{"compound": "a-HfO2 slab with 6.7 surface OH per nm²", "system": "MoO2Cl2 adsorbed on a full inhibitor layer of bis(dimethylamino)dimethylsilane (bound by SiMe2(NMe2)2 + H* → SiC4H12N* + C2H7N; 1.7 per nm²), in-plane cell area 1.19 nm²", "method": "transition-state theory on optB88-vdW//r2SCAN+rVV10", "remark": "not checked against measurements; one patch of a glass that a learned potential made; with estimated vibrations", "Arrhenius activation energy of molecular desorption (400 °C) [eV]": 1.59, "log10 of the rate constant of molecular desorption in s⁻¹ (250 °C)": 2.6, "log10 of the rate constant of molecular desorption in s⁻¹ (400 °C)": 6.0, "log10 of the rate constant of molecular desorption in s⁻¹ (550 °C)": 8.2}